amorphous Al2O3 surface with an OH density of 7.2 nm⁻², reaction OH* + BuNH2 → C4H10N* + H2O (BuNH2 = butylamine), surface cell area 1.11 nm², p = 10 Pa by transition-state theory on rev-vdW-DF2//r2SCAN+rVV10 (remark: this method missed its lab check on sticking probabilities; one patch of a glass that a learned potential made; the slab has a lower form) => log10 of the net rate per site in s⁻¹, ignoring competing reactions (150 °C) -5.6, log10 of the net rate per site in s⁻¹, ignoring competing reactions (250 °C) -2.1, log10 of the net rate per site in s⁻¹, ignoring competing reactions (350 °C) -1.6, log10 of the net rate per site in s⁻¹, ignoring competing reactions (450 °C) -1.5
bare Ru(0001), reaction Hf(NMe2)4 → Hf(NMe2)3* + NMe2* (Hf(NMe2)4 = tetrakis(dimethylamido)hafnium) at a full inhibitor layer of 1,2,4-triazole (bound by triazole → C2H3N3*; 3.8 per nm²), less one molecule per cell,, 1.57 nm² cell, gas at 10 Pa by transition-state theory on r2SCAN+rVV10 (remark: not checked against measurements; from a constrained structure, not a true saddle; the inhibitors move aside, over an unknown barrier; the product can fall back, so it assumes a further step that takes 1 s; the rate leaves out the wait in a deeper state, so may be far too fast; the top may be a constrained point on the way into the layer; with estimated vibrations) => log10 of the net rate per site in s⁻¹, ignoring competing reactions (150 °C) 4.1, log10 of the net rate per site in s⁻¹, ignoring competing reactions (250 °C) 1.7, log10 of the net rate per site in s⁻¹, ignoring competing reactions (350 °C) -1.8
amorphous SiO2 with 4.1 OH per nm², reaction O-[C5H13O2Si]* + Ru(EtCp)(dmpd) → O-Ru(EtCp)* + [C5H13O2Si]dmpd (Ru(EtCp)(dmpd) = (2,4-dimethylpentadienyl)(ethylcyclopentadienyl)ruthenium) at a full inhibitor layer of trimethoxy(propyl)silane (bound by Si(nPr)(OMe)3 + H* → SiC5H13O2* + CH4O; 2.8 per nm²), less one molecule per cell,, 1.45 nm² cell, gas at 10 Pa by transition-state theory on optB88-vdW//r2SCAN+rVV10 (remark: not checked against measurements; a higher saddle may lie on the way; from a constrained structure, not a true saddle; one patch of a glass that a learned potential made; the separated products may be too high; the slab has a lower form; with estimated vibrations) => log10 of the net rate per site in s⁻¹, ignoring competing reactions (150 °C) -28.8, log10 of the net rate per site in s⁻¹, ignoring competing reactions (250 °C) -22.6, log10 of the net rate per site in s⁻¹, ignoring competing reactions (350 °C) -18.4
amorphous TiO2 surface with an OH density of 4.1 nm⁻², reaction C5H13O2Si* + H2 → C5H14O2Si + H* at a full inhibitor layer of trimethoxy(propyl)silane (bound by Si(nPr)(OMe)3 + H* → SiC5H13O2* + CH4O; 2.0 per nm²), surface cell area 1.46 nm², p = 10 Pa by transition-state theory on HSE06-D3(BJ)//r2SCAN+rVV10 (remark: r2SCAN+rVV10 missed its lab check on layers' densities and losses; one patch of a glass that a learned potential made; the loss may only thin the layer) => log10 of the net rate per site in s⁻¹, ignoring competing reactions (150 °C) -23.4, log10 of the net rate per site in s⁻¹, ignoring competing reactions (250 °C) -18.4, log10 of the net rate per site in s⁻¹, ignoring competing reactions (350 °C) -15.0, log10 of the net rate per site in s⁻¹, ignoring competing reactions (450 °C) -12.6
bare TiN(100) slab, reaction Ru(dmbd)(CO)3 → Ru(CO)3* + dmbd* (Ru(dmbd)(CO)3 = tricarbonyl(2,3-dimethylbutadiene)ruthenium), surface cell area 1.16 nm², p = 10 Pa by transition-state theory on rev-vdW-DF2//r2SCAN+rVV10 (remark: this method missed its lab check on sticking probabilities; crowded by its periodic images; from a constrained structure, not a true saddle; with estimated vibrations) => log10 of the net rate per site in s⁻¹, ignoring competing reactions (150 °C) 2.3, log10 of the net rate per site in s⁻¹, ignoring competing reactions (250 °C) 1.2, log10 of the net rate per site in s⁻¹, ignoring competing reactions (350 °C) 0.5, log10 of the net rate per site in s⁻¹, ignoring competing reactions (450 °C) -0.1
NH2/NH-terminated amorphous Si3N4 (4.3 NH2/nm², 4.3 NH/nm²), reaction N-H* + Ru(cymene)(chd) → N-Ru(cymene)(chd·H)* (Ru(cymene)(chd) = (1,3-cyclohexadiene)(p-cymene)ruthenium) at a full inhibitor layer of acetic acid (bound by AcOH + NH2* → C2H3O2* + NH3; 4.3 per nm²), surface cell area 1.16 nm², p = 10 Pa by transition-state theory on optB88-vdW//r2SCAN+rVV10 (remark: not checked against measurements; a spectator ligand has slipped on or left its metal; its edge-sharing tetrahedra may be unusually reactive; one patch of a glass that a learned potential made; the product can fall back, so it assumes a further step that takes 1 s; the slab has a lower form; with estimated vibrations) => log10 of the net rate per site in s⁻¹, ignoring competing reactions (150 °C) -24.1, log10 of the net rate per site in s⁻¹, ignoring competing reactions (250 °C) -22.3, log10 of the net rate per site in s⁻¹, ignoring competing reactions (350 °C) -21.1
W (110), bare, reaction Ru(EtCp)2 → Ru(EtCp)* + EtCp* (Ru(EtCp)2 = bis(ethylcyclopentadienyl)ruthenium) at a full inhibitor layer of acetylacetone (enol) (bound by Hacac → C5H7O2* + ½ H2; 2.7 per nm²), surface cell area 1.48 nm², p = 10 Pa by transition-state theory on r2SCAN+rVV10 (remark: not checked against measurements; a structure isn't fully relaxed; from a constrained structure, not a true saddle; the final products' energy is unknown; the inhibitors move aside, over an unknown barrier; with estimated vibrations) => log10 of the net rate per site in s⁻¹, ignoring competing reactions (150 °C) -53.4, log10 of the net rate per site in s⁻¹, ignoring competing reactions (250 °C) -43.5, log10 of the net rate per site in s⁻¹, ignoring competing reactions (350 °C) -36.8
amorphous HfO2 surface with an OH density of 6.7 nm⁻², reaction C4H12NOSi* + H* → C4H13NOSi at a full inhibitor layer of bis(dimethylamino)dimethylsilane (bound by SiMe2(NMe2)2 + H* → SiC4H12N* + C2H7N; 1.7 per nm²), 1.19 nm² surface unit cell by transition-state theory on optB88-vdW//r2SCAN+rVV10 (remark: r2SCAN+rVV10 missed its lab check on layers' densities and losses; one patch of a glass that a learned potential made) => log10 of the net rate per site in s⁻¹, ignoring competing reactions (150 °C) -12.2, log10 of the net rate per site in s⁻¹, ignoring competing reactions (250 °C) -6.2, log10 of the net rate per site in s⁻¹, ignoring competing reactions (350 °C) -2.2, log10 of the net rate per site in s⁻¹, ignoring competing reactions (450 °C) 0.7